[DFT (r2SCAN)] Fe-Hg-Sn compound FeHgSn2 [#164]: net magnetization = 0.00 μB/atom
[r²SCAN+U] sodium gallium chromium oxide (NaGaCr2O4) [#156] (remark: the magnetic order is undecided): maximum local magnetic moment = 2.49 μB, μ0M = 0.00 T, magnitude of the spin polarization at the Fermi level = 32 %, energetic preference for ferromagnetism over the lowest-lying alternative ordering = -30 meV per magnetic atom
[r²SCAN+U] SrLaFeMoO6 [#4] (remark: the magnetic order is undecided): maximum local magnetic moment = 3.51 μB, μ0M = 0.27 T, energetic preference for ferromagnetism over the lowest-lying alternative ordering = -34 meV per magnetic atom
[DFT (r2SCAN)] gadolinium copper oxide (GdCu3O3) [#81]: net magnetization = 0.00 μB/atom
[DFT (r2SCAN)] CdMoS2 [P-6m2]: crystal density = 5.55 g/cm3, atomisation energy per atom = 3.81 eV per atom, DOS(EF) = 0.326 per eV per atom
[r²SCAN+U] ScMo2(BO3)3 [P-3c1]: maximum local magnetic moment = 1.82 μB, μ0M = 0.00 T, energetic preference for ferromagnetism over the lowest-lying alternative ordering = -6 meV per magnetic atom
[DFT (r2SCAN)] PtGe3 [Cmce]: computed band-gap energy = 0.00 eV
[r²SCAN+rVV10] Sn2GeO6 [P42/mnm]: crystal density = 6.79 g/cm3, E_hull (compound itself excluded from the hull) = 27 meV/atom, atomisation energy per atom = 5.03 eV per atom